DFT results

compound & space group & case & theory & remark & result & measured \\
\hline
ScF3 (scandium fluoride) & P-3m1, #164 & - & HSE06+BSE & - & binding energy of the lowest zero-momentum exciton 1.746 eV; lowest dipole-allowed exciton energy 6.502 eV; refractive index at λ = 589 nm from the Bethe–Salpeter equation 1.673 & ScF3 (Pm-3m): refractive index = 1.401 (at 589 nm, only one index listed) \\
Re3Se4Te2 & P-3m1, #164 & - & PBEsol & - & computed bandgap energy 0.00 eV & - \\
In4NP3 & Amm2, #38 & - & GFN1-xTB (tight binding) & - & cell volume per atom 24.3 Å3/atom & - \\
akimotoite (magnesium metasilicate) & - & under uniaxial strain of +1.5% in the [1-100] direction, other dimensions fixed & HSE06 & - & computed smallest direct gap 7.973 eV & unstrained MgSiO3 (enstatite, Pbca): band gap = 8.8 eV (300 K, normal-incidence specular reflectance) \\
La4Mg3Ga & R-3m, #166 & - & MACE-MPA-0 (machine-learned potential) & - & cell volume per atom 29.8 Å3/atom & - \\
NaNbS2 & P-6m2 & - & r2SCAN & - & average lattice thermal conductivity at 300 K 14.71 W/(m·K); lattice contribution to the thermal conductivity normal to the c axis at 300 K 19.38 W/(m·K); c-axis lattice thermal conductivity at 300 K 5.351 W/(m·K); orientation-averaged phonon thermal conductivity at 300 K for isotopically pure material 14.77 W/(m·K) & - \\
CsLiTeBr6 & P312, #149 & - & PBEsol & - & computed bandgap energy 2.62 eV & - \\
In2Al5P3Bi4 & R3m, #160 & in the In2Al5P3Sb4 lattice & PBEsol & - & computed bandgap energy 0.00 eV & - \\
Ti4AgC2Sb & P-6m2, #187 & - & r2SCAN & - & basal-plane ρ_e-ph at 300 K 29.75 μΩ cm; c-axis electron-phonon resistivity at 300 K 41.53 μΩ cm; 300 K electron mean free path 5.615 nm & - \\
NaCuC2 & P4/mmm, #123 & biaxially strained by +2% in the (110) plane, cell otherwise fixed & PBEsol & without LO-TO splitting & maximum zone-center phonon frequency (no LO-TO splitting) 1906 1/cm & - \\
Pd4Au3Al & I4/mmm & on the lattice of Pd4Zn3Al & PBEsol & - & N(E) within ~0.2 eV of E_F 0.243 states/eV per atom & - \\
CaScZn4 & F-43m & - & r2SCAN & - & N(E) within ~0.2 eV of E_F 0.457 states/eV per atom; polarization-averaged intraband plasma energy 4.938 eV; ⟨ρλ⟩ (orientational average) 12.49 10⁻¹⁶ Ω m² & - \\
Mo3Ag & Pm-3n, #223 & - & WC & without LO-TO splitting & maximum zone-center phonon frequency (no LO-TO splitting) 236 1/cm & - \\
PbS2 (lead(IV) sulfide) & Pnnm, #58 & - & r2SCAN & - & cell volume per atom 28.2 Å3/atom & - \\
Ag3SbSe3 & R3c, #161 & - & mTASK & - & conduction-band effective mass 0.43 m0 & - \\
Ag2B & P-3m1, #164 & - & SCAN+rVV10 & - & N(E) within ~0.2 eV of E_F 0.247 states/eV per atom & - \\